With RPBE + transition-state theory with r2SCAN vibrations, we obtain for the Os monovacancy on the Al termination of CsCl-type OsAl(100) (ideal cut, lowest-energy termination) (remark: the same calculation in r2SCAN missed its lab check on pure metals' adatoms; uses lower magnetic states in which it wasn't relaxed) a log10 of the defect's own diffusion coefficient in cm²/s at 300 °C of -22.4, a log10 of the surface mass-transport diffusivity δD in cm³/s at 100 °C (stoichiometric crystal) of -51.2, a log10 of the surface mass-transport diffusivity δD in cm³/s at 300 °C (stoichiometric crystal) of -36.0 and a log10 of the surface mass-transport diffusivity δD in cm³/s at 400 °C (stoichiometric crystal) of -31.8.

Calculations on a free-standing (111) film of 6 cation layers cut from monoclinic (P21/c) Hf0.5Zr0.5O2 (Hf and Zr in alternate planes, bare) with r2SCAN+rVV10 (remark: not checked against measurements) yield a mean bond length of O bound to 2 cations (at the surface) of 2.00 Å, a mean Bader charge of O bound to 2 cations (at the surface) of -1.26 e, a mean bond length of O bound to 3 cations (at the surface) of 2.15 Å, a mean Bader charge of O bound to 3 cations (at the surface) of -1.33 e, a mean bond length of O bound to 4 cations (at the surface) of 2.21 Å and a mean Bader charge of O bound to 4 cations (at the surface) of -1.35 e.

With r2SCAN, we obtain for an O atom (bonded to 3 In; to 4 In without the defect; 2.44 Å from the defect) at an O vacancy holding one H (charge -1; as H on metal; the missing O was bonded to 3 In and 1 Ga; nearest metals Ga at 1.4 Å, In at 2.0 Å, In at 2.5 Å, In at 3.6 Å and Ga at 3.9 Å) in amorphous In-Ga-Zn-O (In:Ga:Zn = 3:1:1) (remark: such values missed their lab check; a learned potential made the glass; metals trap two of the electrons, and in HSE06 such forms are almost never as stable as charge +1) a quadrupole coupling C_Q of ¹⁷O of 1.97 MHz and a field-gradient asymmetry η of 0.38.

With HSE06-D3//r2SCAN+rVV10, we obtain for the SiHCl$_{3}$/amorphous SiO$_{2}$ adsorption system, dried surface with strained, exposed silicon and 1.4 free OH per nm² (coverage 0.69 per nm², reacted: split into SiCl3 (on O) and H (on Si), 1 Si-H bond opened) (remark: the same calculation in r2SCAN+rVV10 missed its lab check; one small patch, and a learned potential made the glass; the surface is metastable, as it has a lower form; other products may be lower) a reactive adsorption energy from the gas (negative if exothermic) of -1.93 eV.

With ωB97X-D3(BJ), we obtain for gaseous Ru(Me-amd)2(CO)⁺ (doublet, cation of: carbonylbis(N,N'-dimethylacetamidinato)ruthenium) a shortest Ru-N distance (center to ligand) of 2.026 Å, a longest Ru-N distance (center to ligand) of 2.047 Å, a Ru-C distance (center to ligand) of 1.824 Å, a smallest C-Ru-N angle of 89 degrees, a largest C-Ru-N angle of 103 degrees and a smallest N-Ru-N angle of 64 degrees.

Calculations on the gas-phase dissociative ionization e⁻ + Zn(Me-amd) → Zn + Me-amd⁺ (rearranged) + 2 e⁻ (Me-amd: N,N'-dimethylacetamidinato) with B2GP-PLYP-D3(BJ)//ωB97X-D3(BJ) (remark: not checked against measurements) yield a thermochemical threshold energy at 0 K of 9.40 eV.

Calculations on the cell's unreacted Si-H bonds (5, held in place) around the step Si-H* + Hf(NEtMe)4 → Si-Hf(NEtMe)3* + HNEtMe on H-passivated Si(100)-2×1 surface made up of H–Si–Si–H dimers (1.2 nm² cell) with PBEsol Born charges (remark: not checked against measurements; rough, from few k-points) yield a summed infrared intensity of their stretches (before the step, field normal to the surface) of 68 km/mol.

Calculations on an O atom (bonded to 3 In and 1 Zn; 2.96 Å from the defect) at an O vacancy holding one H (charge +1; as H on metal; the missing O was bonded to 3 In and 1 Ga; nearest metals Ga at 1.9 Å, In at 2.3 Å, In at 2.4 Å, In at 2.5 Å and In at 3.0 Å) in a-InGaZnO$_{4}$ (low density, 5.53 g/cc) with HSE06 on r2SCAN geometries (remark: such values missed their lab check; a learned potential made the glass; the sign means little, as η is near 1) yield a quadrupole coupling C_Q of ¹⁷O of 1.90 MHz.

Calculations on the gas-phase dissociation HfCpH⁺ → HfH⁺ + Cp with ωB97M-V//ωB97X-D3(BJ) (remark: not checked against measurements; spin-contaminated) yield a dissociation energy at 0 K of 5.08 eV.

With rev-vdW-DF2, we obtain for AlHBr$_{2}$ on Al-terminated Al$_{3}$Ti(110) a shortest bond from adsorbate Al to surface Al of 2.63 Å, a shortest bond from adsorbate Al to surface Ti of 2.66 Å, a shortest bond from adsorbate Br to surface Al of 2.72 Å, a shortest bond from adsorbate H to surface Al of 1.75 Å, a Al-Br bond length within the adsorbate of 2.44 Å and a Al-H bond length within the adsorbate of 1.80 Å.

Calculations on N on C's site next to a vacancy of Si in 4H-SiC (space group P63mc) (4H polytype, charge -1, spin 1, on the hexagonal site of C and the quasi-cubic site of Si, about Cs symmetry, nucleus: Si with 4 C at 1.82 to 1.92 Å, 3.67 Å from the atom with the most spin) with HSE06 (remark: the isotropic part lacks core polarization) yield an isotropic ²⁹Si hyperfine coupling a of 11.5 MHz and an axial ²⁹Si hyperfine coupling b (A∥ = a + 2b) of 0.12 MHz.

Calculations on Y adsorbed on free-standing monolayer 1T-SnS$_{2}$ with dielectric-dependent range-separated hybrid r2SCAN (remark: a further charge may be stable) yield a most stable charge with Fermi level in mid gap of 1 e, a highest stable charge of 2 e and a lowest stable charge of -1 e.

Calculations on (Y, F) co-doped rutile TiO$_{2}$ with 1 Y replacing Ti and 1 F replacing O in 16 formula units (lowest arrangement found, stress-free, space group Cm, the ideal rutile cell's axes a ≤ b) with PBEsol (remark: the same calculation in PBEsol on the r2SCAN+rVV10 structure missed its lab check; the rutile cell can't hold a distortion that may lower it) yield an optical permittivity along a of 6.77, an optical permittivity along b of 6.77 and an optical permittivity along c of 7.91.

Calculations on the reaction MoCl5 → MoCl4* + Cl* at a full inhibitor layer of HCOOH (bound by HCOOH → CHO2* + ½ H2; 7.2 per nm²), less one molecule per cell, on bare Mo(110) (1.54 nm² cell, gas at 10 Pa) with transition-state theory on optB88-vdW//r2SCAN+rVV10 (remark: not checked against measurements; a product has no bond to the surface, and might desorb; from a constrained structure, not a true saddle; the inhibitors move aside, over an unknown barrier; the product can fall back, so it assumes a further step that takes 1 s; with estimated vibrations) yield a log10 of the net rate per site in s⁻¹, ignoring competing reactions (250 °C) of -5.4, a log10 of the net rate per site in s⁻¹, ignoring competing reactions (400 °C) of -4.2 and a log10 of the net rate per site in s⁻¹, ignoring competing reactions (550 °C) of -4.4.

With r2SCAN+rVV10, we obtain for a surface Si atom (bonded to 3 Ge, and to O of the adsorbate; level with the adsorbate-free surface's top heavy atom) beside reacted butanal (turned into C4H9O (with H from the slab, on Si)) on Si$_{0.5}$Ge$_{0.5}$(100)-2×1 with 1 ML of H (one on every dimer atom) (coverage 0.82 per nm²) (remark: one random arrangement of the alloy; other products may be lower) a shortest bond length Si-Ge of 2.40 Å, a longest bond length Si-Ge of 2.44 Å and a bond length Si-O (to the adsorbate) of 1.65 Å.

With r2SCAN on r2SCAN+rVV10 geometries, we obtain for the reaction Si-H + NH3 → Si-NH2 + H2 of one molecule with one Si-H bond in hydrogenated amorphous silicon nitride (SiN:H) with 20% H (modelled as Si44N62H26) (lowest found in a search over such bonds) (remark: barely checked against measurements; the glass is a bond-switching model; probably about 0.2 eV too low, to judge by coupled cluster on molecules) a transition-state energy (relative to the free gas and the empty glass) of 1.07 eV.

Calculations on the gas-phase reaction Hf(CH3)2Cp2 + HOSiH2OSiH2OH → Hf(OSiH2OSiH2OH)(CH3)2Cp + CpH (second reactant: a molecular model of a pair of neighbouring silanols; surface modeled: silica) with transition-state theory with Eckart tunneling on r2SCAN-D4//ωB97X-D3(BJ) (remark: not checked against measurements; a proton relay through the neighboring OH wasn't searched, and can be far lower; another of the model's groups binds in the highest saddle, which may lie too low; part of the path wasn't followed, so the barrier may be higher) yield a log10 of the rate constant in cm³ molecule⁻¹ s⁻¹ (100 °C, high-pressure limit) of -20.7, a log10 of the rate constant in cm³ molecule⁻¹ s⁻¹ (200 °C, high-pressure limit) of -20.0, a log10 of the rate constant in cm³ molecule⁻¹ s⁻¹ (300 °C, high-pressure limit) of -19.5 and a log10 of the rate constant in cm³ molecule⁻¹ s⁻¹ (400 °C, high-pressure limit) of -19.1.

Calculations on a Ge atom (bonded to 4 O at 1.73 to 1.76 Å; 1.4 Å into the amorphous GeO2 from the interface) in a stack of (001) germanium with a nitrided GeO$_{2}$ dielectric with PBEsol ΔSCF on HSE06 geometries (remark: atoms' shifts narrowly missed their lab check; one small model of the interface; includes this model's interface dipole) yield a core-level Ge 2p binding-energy shift (relative to the mean line inside the Ge) of 1.79 eV, an initial-state part of the Ge 2p shift (relative to the mean line inside the Ge) of 0.11 eV and a final-state (screening) part of the Ge 2p shift (relative to the mean line inside the Ge) of 1.68 eV.

Calculations on the reaction Si-N + H2O → Si-OH + H-N of one molecule with one Si-N bond in amorphous SiCN:H with a hydrogen content of 39 at.% (simulation cell Si$_{36}$N$_{22}$C$_{28}$H$_{54}$) (at one 1.79 Å bond picked for a low product, with the attacked Si bonded to 4 N, and the leaving N to 3 Si at angles of 112° and 127° to the bond) with r2SCAN on r2SCAN+rVV10 geometries (remark: not checked against measurements; the glass is a bond-switching model) yield an energy of the molecule beside the bond before it reacts (relative to the free gas and the empty glass) of 1.31 eV.

Calculations on an ordered monolayer of the carboxylic acid C5H10O2 (R-COOH → RCOO* + H*, R = butyl, H* on a surface anion) on alpha-phase Al$_{2}$O$_{3}$ with a clean exposed (0001) plane (2.56 molecules per nm², 1 per cell) with rev-vdW-DF2 yield a number of gauche bonds in the tails of 0 per cell, a mean number of bonds to the surface of 1 per molecule and a bond length from the molecule's O to the surface's Al of 1.80 Å.

Calculations on the reaction Ru(C2H5)Cp(CO)2(g) + 2 CH3CH2OH(g) → Ru(s) + 2 CH3CHO(g) + 7/2 C2H4(g) + 2 CO(g) with rev-vdW-DF2 (remark: this method missed its lab check, putting depositions too far uphill) yield an electronic reaction energy of 4.31 eV, a reaction free energy with each gas at 1 bar (200 °C) of 0.42 eV, a reaction free energy with each gas at 1 bar (300 °C) of -0.30 eV and a reaction free energy with each gas at 1 bar (400 °C) of -1.00 eV.

Calculations on a Zn atom (neighbours O at 1.94, 1.97 and 2.07 Å; H at 1.67 Å; nearest metal Zn at 2.65 Å; 1.67 Å from the defect) at interstitial H (charge 0; as H on metal; nearest metals Zn at 1.7 Å, Zn at 1.7 Å, In at 3.0 Å, Ga at 3.3 Å and Zn at 3.7 Å) in amorphous In-Ga-Zn-O (In:Ga:Zn = 5:1:6) with HSE06 on r2SCAN geometries (remark: a learned potential made the glass; the structure isn't a minimum in HSE06; the isotropic part lacks core polarization; this form is never the stable one in HSE06) yield an isotropic ⁶⁷Zn hyperfine coupling of 1.5 MHz, a principal ⁶⁷Zn hyperfine value (smallest in size) of -1.8 MHz, a principal ⁶⁷Zn hyperfine value (middle in size) of -13.6 MHz and a principal ⁶⁷Zn hyperfine value (largest in size) of 20.0 MHz.

Calculations on As-doped 2H-MoS$_{2}$ (P63/mmc, 6.25% of S sites substituted, 2.3×10²¹ cm⁻³) (bulk layered crystal, periodic array of neutral dopants, at the undoped r2SCAN+rVV10 lattice, no spin-orbit coupling) with HSE06 on r2SCAN+rVV10 geometries (remark: this method missed its lab check; the band is ill-defined at some k-points; the mass is rough, as the band is strongly mixed) yield an optical effective mass of the holes of 0.913 m_e and a unscreened plasma energy of 1.87 eV.

With r2SCAN+rVV10//rev-vdW-DF2, we obtain for BHI2 on the (111) surface of copper (remark: the same calculation in rev-vdW-DF2 missed its lab check; some starts fell apart, so it may be short-lived) an adsorption energy (negative if bound) of -0.88 eV and a formation energy (against HI(g), BH3(g) and H2(g)) of -2.14 eV.

Calculations on the Σ51 (772)[1-10] symmetric tilt grain boundary in bcc Ta with r2SCAN (remark: not checked against measurements; may depend on the cell's size) yield a work of separation of 4.27 J/m².

Calculations on a free-standing (0001) film of 4 cation layers cut from hexagonal (P-3m1) La2O3 (indexed on a 3.9 × 3.9 × 6.1 Å cell, in-plane lattice relaxed, with areas as cut, bare) with r2SCAN+rVV10 (remark: not checked against measurements) yield a mean bond length of O bound to 3 cations (at the surface) of 2.32 Å and a mean Bader charge of O bound to 3 cations (at the surface) of -1.36 e.

With r2SCAN with HSE06 band edges, we obtain for nitrogen incorporated on the oxygen sublattice in ferroelectric orthorhombic zirconium oxide (on the 4a site with 3 Zr + 1 O neighbours at a mean 2.23 Å) (remark: this method missed its lab check on levels) a zero phonon line (electron capture at charge 0) of 3.29 eV, a relaxation energy (electron capture at charge 0) of 1.02 eV, a mean phonon energy (electron capture at charge 0) of 55 meV, a lower bound on the Huang Rhys factor (electron capture at charge 0) of 18.5, a classical barrier to nonradiative capture (electron capture at charge 0) of 1.25 eV and an emission width at 300 K (electron capture at charge 0) of 0.63 eV.

With r2SCAN, we obtain for a self-supporting film (orientation (0001), thickness 1.43 nm) of hexagonal molybdenum monophosphide (space group #187) (9 atomic layers, both faces Mo-terminated) (remark: not checked against measurements) an excess energy over the bulk crystal (0 K, surplus atoms referred to Mo metal) of 0.417 eV/atom and an excess energy per nominal surface area (0 K, surplus atoms referred to Mo metal) of 3.32 J/m².

Calculations on the reaction O-H* + MoO2Cl2 → O-MoO2Cl* + HCl at a full inhibitor layer of acetic acid (bound by AcOH + OH* → C2H3O2* + H2O; 3.4 per nm²) on amorphous WO$_{3}$ with 4.1 OH/nm² (model of the native oxide on W) (1.46 nm² cell) with ωB97M-V//r2SCAN+rVV10 (remark: not checked against measurements; one patch of a glass that a learned potential made) yield a reaction energy (from the separated reactants to the adsorbed products) of -0.14 eV and a reaction energy (from the separated reactants to the separated products) of 0.22 eV.

Calculations on a Cl atom (bonded to Hf of the surface) of reacted HfCl4 (split into Cl3Hf (on Hf and O) and Cl (on Hf)) on hydroxylated (-111) surface of monoclinic HfO$_{2}$ with 2.3 terminal and 2.3 bridging OH groups per nm² (coverage 0.76 per nm²) with r2SCAN+rVV10 (remark: other products may be lower) yield a bond length Cl-Hf (to the surface) of 2.44 Å and a height above the adsorbate-free surface's top heavy atom of 0.8 Å.

With ωB97X-D3(BJ), we obtain for gaseous Ru(PhEt)(chd)⁺ (doublet, cation of: (1,3-cyclohexadiene)(ethylbenzene)ruthenium) a shortest Ru-C distance (center to ligand) of 2.149 Å, a longest Ru-C distance (center to ligand) of 2.276 Å and a PhEt-Ru-chd angle of 163 degrees.

Calculations on an adlayer of OH on Ni(111) (0.85 nm² cell) with r2SCAN+rVV10//rev-vdW-DF2 (remark: not checked against measurements; the surface itself rearranges) yield a mean formation energy per adsorbate (11.8 per nm², against H2O(g) and H2(g)) of -0.43 eV.